Compound	Space group	Method	Calculated min. direct gap [eV]
InTe2O5F	C2221	HSE06	4.80